Simulation summary

Calculations on orthorhombic Ca₃Ir₂Zn₃ in Cmcm with PBEsol yield a lowest optical phonon at the zone centre (negative if imaginary) of 32.10 cm⁻¹.
With EAM (force field), we obtain for Fe2CoPt3 in P2/m a lowest optical phonon at the zone centre (negative if imaginary) of 59.09 cm⁻¹.
Calculations on trigonal Cs₂ScCoBr₆ in P3̄m1 with MACE-MPA-0+D3(BJ) (machine-learned potential) yield a lowest optical phonon at the zone centre (negative if imaginary) of 28.08 cm⁻¹.
Calculations on Ti4C2GeSn in P-6m2 with PET-OMat-S (machine-learned potential) yield a lowest optical phonon at the zone centre (negative if imaginary) of 84.38 cm⁻¹.
Calculations on orthorhombic ordered Ga₀.₄Al₀.₆As₀.₆Sb₀.₄ in Imm2 with PBEsol yield a lowest optical phonon at the zone centre (negative if imaginary) of 48.62 cm⁻¹.
Calculations on orthorhombic SrCaAuN in Cmcm with PET-OMAD-S+D3(BJ) (machine-learned potential) yield a lowest optical phonon at the zone centre (negative if imaginary) of 53.66 cm⁻¹.
With PET-OMAD-S (machine-learned potential), we obtain for TiCu2Al in P63/mmc a lowest optical phonon at the zone centre (negative if imaginary) of 106.3 cm⁻¹.
With r²SCAN, we obtain for monoclinic YNiZn₃ in P2₁/m a lowest optical phonon at the zone centre (negative if imaginary) of 59.76 cm⁻¹.